DFT results

Within PBEsol, aluminum indium oxide (AlInO₃) (space group R3c, no. 161) is found to have an electron effective mass of 0.29 electron masses. Within PBEsol, magnesium zinc selenide (Mg₆ZnSe₇) (space group R3̄m, no. 166) is found to have an electron effective mass of 0.31 electron masses. Within PBEsol, cesium rubidium platinum chloride (CsRbPtCl₆) (space group F4̄3m, no. 216) (at 8 GPa) is found to have an electron effective mass of 0.46 electron masses. Within PBEsol, lead lanthanum niobium oxide (Pb₂LaNbO₆) (space group Pmm2, no. 25) (uniaxially strained by -2% along [001]) is found to have an electron effective mass of 0.39 electron masses. Within PBEsol, In2Ge2O7 (space group Fd-3m) (at 2 GPa) is found to have an electron effective mass of 0.19 electron masses. Cd₁₀SSe₈Te (space group Cm, no. 8) was studied in PBEsol+D3(BJ), where its electron effective mass equals 0.05 electron masses. Within LAK, Zr₃SiO₈ (space group P2/m, no. 10) (lattice parameters set to Sn₃SiO₈ values) is found to have an electron effective mass of 0.76 electron masses. Within PBEsol, PbCdSeTe (space group P3m1, no. 156) is found to have an electron effective mass of 0.16 electron masses.